Calculations on a Cu–Ca defect pair (Cu(i)–Ca(Al)) in corundum (aluminum(III) oxide) (charge -1, spin 1/2, about C3 symmetry, nucleus: Cu with 6 O at 2.10 to 2.24 Å and 1 Al at 2.14 Å, part of the defect, 2.14 Å from the atom with the most spin) with r2SCAN on HSE06 geometries (remark: not checked against measurements; this charge is never the stable one) yield a quadrupole coupling eQVzz/h of ⁶³Cu of -15.7 MHz.

With r2SCAN+rVV10, we obtain for one B atom on free-standing single-layer 1H-WSe2 with an opposite-face Se divacancy of minimal separation (at the landing position) (remark: bonds of the sheet break open) a distance from the sheet's mid-plane of 0.80 Å, a Bader charge of B of -0.64 e, a magnetic moment in the PAW sphere of B of 0.05 μB, a shortest distance from the guest B to the sheet's W of 2.02 Å, a largest displacement of an atom of the sheet of 0.33 Å and a net spin moment of 1 μB.